Simulation summary

Within HSE06, KCuCO₃ (space group Cmce) is found to have a computed band gap of 3.80 eV.